Computed values

Gd3Au3Bi4 (I-43d) / r²SCAN / density ρ: 12.02 g/cm3 / signed distance to the hull of all other phases (positive above): -31 meV/atom / energy of cohesion: 3.90 eV/atom
V₂RhO₆ (No. 136) / r²SCAN / net magnetic moment μ: 0.11 μ_B/atom
Ba₂(OH)₄·3H₂O (No. 6) / r²SCAN+rVV10 / net magnetic moment μ: 0.00 μ_B/atom
AcLiS₂ (No. 166) / DD-r²SCANH with spin-orbit coupling / smallest vertical gap relative to the band gap Eg, both from DD-r2SCANH: 0.51 eV